crystal	space group	theory	remark	surface energy [J/m2]
Y<sub>3</sub>NiSn<sub>2</sub> (1 0 0) surface	Pnma	r²SCAN+rVV10	-	1.33
Cu<sub>2</sub>MgSnTe<sub>4</sub> (1 1 0) surface	I-4	r²SCAN+rVV10	may be polar	0.53